DFT results

Task: estimate the DFT-r2SCAN result for an O atom (bonded to 1 Ga and 2 Zn; to 1 Ga and 3 Zn without the defect; 2.83 Å from the defect) at interstitial H (charge -1; as H on metal; nearest metals Ga at 1.6 Å, Zn at 1.8 Å, Zn at 2.9 Å, Ga at 3.1 Å and Zn at 3.5 Å) in amorphous InGaZnO4 (remark: not checked against measurements; a learned potential made the glass; usually not the lowest form at this charge; includes a lasting rearrangement of the glass; without the cell's charged background, about 0.2 eV higher per unit of positive charge; with the core hole its sign may differ).
Answer: initial-state O 1s core-level binding energy shift relative to the O average in the defect-free film -0.34 eV and defect-induced initial-state shift in the O 1s binding energy of the same atom -0.52 eV